Task: estimate the r²SCAN result for Zr3Te in I-4.
Answer: atomic volume 23.0 Å^3/atom

Q: What does r²SCAN give for a (1 1 1)-oriented surface of cubic Ba6Sr2Ni intermetallic in Fm-3m?
A: The workfunction is 2.40 eV.

Task: estimate the r²SCAN result for zeta-Mn2N.
Answer: ρ 6.18 g/cm^3, signed distance to the hull of all other phases (positive above) 38 meV atom⁻¹, cohesive energy 4.20 eV per atom and D(E_F) 0.35 per eV per atom
In experiments on Mn2N (phase not stated), the density is 6.51 g/cm³ (X-ray).

Task: estimate the r²SCAN+rVV10 result for monoclinic Nb3Se2S4 in C2/m.
Answer: atomic volume 20.4 Å^3/atom